Simulation summary

- Gd(HF)(BF4)2F (space group P21/m): r²SCAN NN H–F separation 0.96 Å, NN B–F separation 1.36 Å, NN Gd–F separation 2.19 Å
- Al6CoSi2 (space group P-62m, no. 189): r²SCAN NN Co–Al separation 2.43 Å, NN Al–Si separation 2.52 Å
- C3Si3Ta4Ti2 (space group C2/c, no. 15): r²SCAN NN Ti–C separation 2.14 Å, NN Ta–C separation 2.18 Å, NN Ti–Si separation 2.62 Å
- Mg3N6Sc2U (space group C2/m, no. 12): r²SCAN NN U–N separation 2.17 Å, NN Sc–N separation 2.23 Å, NN Mg–N separation 2.27 Å
- CrMo2O8Tl (space group P-3m1, no. 164): r2SCAN+U NN Mo–O separation 1.72 Å, NN Cr–O separation 1.96 Å, NN Tl–O separation 2.97 Å
- AgAsKRb (space group P2_1/m, no. 11): r2SCAN+rVV10 NN Ag–As separation 2.54 Å, NN K–As separation 3.39 Å, NN Rb–K separation 3.47 Å
- ScHf3Zr2N6 (space group C2/m): r²SCAN NN Hf–N separation 2.20 Å, NN Sc–N separation 2.26 Å, NN Zr–N separation 2.31 Å
- F4KMoNaO2 (space group P4/nmm, no. 129): r²SCAN NN Mo–O separation 1.75 Å, NN Mo–F separation 1.93 Å, NN Na–O separation 2.27 Å, NN K–F separation 2.86 Å